First-principles data

* orthorhombic B$_{3}$FeMn [Cmcm, orthorhombic]: DFT (r2SCAN) vibrational free energy at 50 K 86 meV/atom, vibrational free energy at 100 K 85 meV/atom, vibrational free energy at 200 K 80 meV/atom, vibrational free energy at 298 K 69 meV/atom, vibrational free energy at 600 K 2 meV/atom, vibrational free energy at 1000 K -139 meV/atom
* zircon-type ScVO4 [I41/amd]: DFT (r2SCAN) vibrational free energy at 50 K 74 meV/atom, vibrational free energy at 100 K 73 meV/atom, vibrational free energy at 200 K 65 meV/atom, vibrational free energy at 298 K 49 meV/atom, vibrational free energy at 600 K -32 meV/atom, vibrational free energy at 1000 K -195 meV/atom
* rhombohedral CFe$_{3}$Zn [R-3m, rhombohedral]: DFT (r2SCAN) vibrational free energy at 50 K 54 meV/atom, vibrational free energy at 100 K 52 meV/atom, vibrational free energy at 200 K 40 meV/atom, vibrational free energy at 298 K 18 meV/atom, vibrational free energy at 600 K -85 meV/atom, vibrational free energy at 1000 K -279 meV/atom
* RhSbSe [P213]: DFT (r2SCAN) vibrational free energy at 50 K 32 meV/atom, vibrational free energy at 100 K 29 meV/atom, vibrational free energy at 200 K 12 meV/atom, vibrational free energy at 298 K -15 meV/atom, vibrational free energy at 600 K -143 meV/atom, vibrational free energy at 1000 K -372 meV/atom
* monoclinic AuBa$_{2}$N$_{2}$ [C2/c, monoclinic]: DFT (r2SCAN) vibrational free energy at 50 K 40 meV/atom, vibrational free energy at 100 K 33 meV/atom, vibrational free energy at 200 K 7 meV/atom, vibrational free energy at 298 K -29 meV/atom, vibrational free energy at 600 K -179 meV/atom, vibrational free energy at 1000 K -435 meV/atom
* orthorhombic K$_{2}$Pt(CN)$_{4}$ (potassium tetracyanoplatinate) [Pccn, orthorhombic]: DFT (r2SCAN) vibrational free energy at 50 K 89 meV/atom, vibrational free energy at 100 K 85 meV/atom, vibrational free energy at 200 K 70 meV/atom, vibrational free energy at 298 K 46 meV/atom, vibrational free energy at 600 K -62 meV/atom, vibrational free energy at 1000 K -257 meV/atom
* cubic B$_{7}$BrMg$_{3}$O$_{13}$ [F-43c, cubic]: DFT (r2SCAN) vibrational free energy at 50 K 115 meV/atom, vibrational free energy at 100 K 115 meV/atom, vibrational free energy at 200 K 110 meV/atom, vibrational free energy at 298 K 100 meV/atom, vibrational free energy at 600 K 45 meV/atom, vibrational free energy at 1000 K -76 meV/atom
* monoclinic CoO$_{6}$Si$_{2}$Zn [C2/c, monoclinic]: r²SCAN+U vibrational free energy at 50 K 86 meV/atom, vibrational free energy at 100 K 85 meV/atom, vibrational free energy at 200 K 78 meV/atom, vibrational free energy at 298 K 64 meV/atom, vibrational free energy at 600 K -9 meV/atom, vibrational free energy at 1000 K -159 meV/atom